Computed values

SiO₂/Si(110), Si atom (bonded to 3 O at 1.63 to 1.64 Å and 1 Si at 2.38 Å; 1.4 Å from the defect's centre; 5.4 Å into the amorphous SiO2 from the interface) at an O vacancy (charge 0; 4.7 Å into the amorphous SiO2 from the interface) in a stack / PBEsol ΔSCF on HSE06 geometries (remark: atoms' shifts narrowly missed their lab check; one small model of the interface; the frozen core made Si's shifts 12% too large in test molecules) / Si 2p core-level shift relative to the same atom in the defect-free structure -0.67 eV / initial-state contribution to the Si 2p core-level shift relative to the same atom without the defect -0.24 eV / final-state component of the Si 2p CLS vs. the same atom in the defect-free cell -0.43 eV